With r²SCAN, we obtain for the (101) surface plane of ErCoSi (Pnma, orthorhombic) (remark: on (101), with the saddle 0.51 eV below the gas) a dissociative adsorption barrier of gas-phase NH₃ (r2SCAN) of 0.00 eV.

Calculations on PdSi (P4/nmm, tetragonal) with r²SCAN yield an E_f of -0.45 eV atom⁻¹. In experiments on PdSi (Pnma), the formation enthalpy is -54 kJ/mol.

Calculations on Fe2(CH4N2S)2(NO)4(S2O3) (P-1) with HSE yield a calculated min. direct gap of 3.33 eV.

Calculations on In₂Se₂S (I4₁md, tetragonal) with G0W0@r2SCAN (with r2SCAN's spin-orbit coupling added) yield a calculated spin-orbit-corrected G0W0 minimum direct gap of 2.81 eV and a calculated difference between the direct and fundamental band gaps (G0W0+SOC) of 0.00 eV.

With r²SCAN, we obtain for double perovskite Ba₂YSbO₆ a calculated min. direct gap of 4.76 eV.

Calculations on Rb₂AgAsS₄ (P1̄, triclinic) with r²SCAN yield a r2SCAN electronic dielectric constant of 4.10.

With r2SCAN+rVV10, we obtain for the (010) surface plane of CsHgScTe₃ (Cmcm, orthorhombic) a surface energy σ of 0.32 J m-2.

With GGA-PBEsol, we obtain for Zr₄O (R3̄, rhombohedral) an incompressibility of 131 GPa.

With r2SCAN+U, we obtain for Sr5La5CuNi4O20 (P1) an E_f of -2.64 eV atom⁻¹.

Calculations on Cd4TeSe2S (I-42m) with r2SCAN with spin-orbit coupling yield a ΔSO (r2SCAN+SOC) of 0.425 eV, a r²SCAN spin-splitting energy ΔE at the VBM of 0.000 meV, a linear spin-splitting coefficient at the valence band maximum (r2SCAN) of 0.02 eV Å, a proportion of Rashba-type spin texture at the VB edge calculated with r²SCAN of 0.00 % and a spin splitting at the bottom of the conduction band with the r2SCAN meta-GGA of 0.000 meV.

With r²SCAN, we obtain for La₆In₂O (Fm3̄m, cubic) a maximum atomic magnetic moment μ_max of 0.06 μB, a volume magnetization μ0M of 0.00 T, a spin polarization ratio at the Fermi energy (absolute value) of 0.00 % and a magnetic energy difference ΔE = E_other − EFM (lowest-energy other order) of -5 meV per magnetic atom.

With the study of adsorption in BEEF-vdW (on RPBE's structures), we obtain for the (100) surface plane of Sc₃ZnO (Pm3̄m, cubic) a BEEF-vdW ensemble spread of the H* binding energy of 0.12 eV.

Calculations on Ti₆ZnSb (Pm3̄, cubic) with r²SCAN yield an incompressibility of 112 GPa.

With r²SCAN, we obtain for PbInO₂ (R3̄m, rhombohedral) (remark: with most of the surface rearranged) an elongation of the Wulff shape of 1, a flatness of the minimum-surface-energy crystal shape of 1.35, a Wulff area fraction of the main facet family of 79 %, a Wulff-averaged surface energy of 0.497 J m-2, a formation energy of a 5-nanometer particle of -1.317 eV atom⁻¹ and a sphericity Ψ of the equilibrium particle shape of 0.84.

Calculations on Y2SeS (R3m) with GGA-PBEsol yield a shear modulus of 55 GPa and an elastic modulus of 137 GPa.

With r2SCAN+D4, we obtain for the (100) surface plane of LiBiBr₄ (C2/m, monoclinic) an ionization energy of 7.27 eV.

With r2SCAN+rVV10, we obtain for PbZrO₄ (I4₁/a, tetragonal) a calculated density of 8.32 g/cm3, an E_compound − E_competing phases of 38 meV/atom and an atomization energy per atom of 5.79 eV atom⁻¹.

Calculations on Ca₂PI (R3̄m, rhombohedral) with HSE yield a Nv*K* for holes (HSE06) of 0.7, a smallest eigenvalue of the HSE06 hole effective mass tensor of 1.54 m₀, a HSE06 hole effective mass along the heaviest direction of 2.49 m₀, a HSE06 minimum direct VB1–VB2 splitting near the VBM of 0.05 eV, an assured hole Fermi surface complexity factor (HSE06) of 0.7 and an assured valence-band density of states effective mass at the HSE06 level of 1.38 m₀.

With GGA-PBEsol, we obtain for the (211) surface plane of HfNi₄Pd (F4̄3m, cubic) (non-spin-polarized) a surface energy σ of 2.60 J m-2.

Calculations on YFe2Al (Pmma) with r²SCAN yield a calculated density of 5.45 g/cm3, an E_compound − E_competing phases of 3 meV/atom, an atomization energy per atom of 4.50 eV atom⁻¹ and a DOS(EF) of 0.49 per eV per atom.

Calculations on YNiC₂ (Amm2, orthorhombic) with r²SCAN yield a net magnetic moment μ of 0.00 μ_B/atom.

Calculations on Zn₂SiO₄-I with HSE yield a calculated band gap of 4.78 eV. Experiment gives it a band gap of 5.4 eV (willemite).

With GGA-PBEsol, we obtain for ScHf₄TaGe₄ (P4/m, tetragonal) a mean atomic volume of 18.0 Å³ per atom.

With r²SCAN, we obtain for HgInAsSe (R3m, rhombohedral) a calculated density of 6.72 g/cm3, an E_compound − E_competing phases of 12 meV/atom and an atomization energy per atom of 2.41 eV atom⁻¹.

With r2SCAN+rVV10, we obtain for the (010) surface of SiC6P2H18Cl4 (P21/c) a surface energy σ of 0.14 J m-2.

Calculations on Rb₂Ti₆O₁₃ (C2/m, monoclinic) with r²SCAN yield a net magnetic moment μ of 0.00 μ_B/atom.

With r²SCAN, we obtain for HfNi₁₂Ga₃ (P4/mmm, tetragonal) a mean atomic volume of 11.4 Å³ per atom.

Calculations on the (102) surface plane of Co₂ZrSn (P4/mmm, tetragonal) (slab: large) with r²SCAN yield a DFT-r2SCAN adsorption energy of atomic carbon of 1.838 eV, an energy of adsorption of CH₃ (r²SCAN meta-GGA) of -0.50 eV and a r2SCAN adsorption energy of C relative to that of CH₃ of 2.34 eV.

With r²SCAN, we obtain for Mn5Fe (P-3m1) a net magnetic moment μ of 0.37 μ_B/atom.

Calculations on the (010) surface plane of GdMg₂Ir (Cmcm, orthorhombic) with r²SCAN yield a vacuum work function of 2.88 eV.

Calculations on GeRu₃O₈ (Immm, orthorhombic) with GGA-PBEsol yield a mean atomic volume of 10.1 Å³ per atom.

With r²SCAN, we obtain for the (101̄0) surface plane of CaCu5-type SrPt₅ a vacuum work function of 3.24 eV.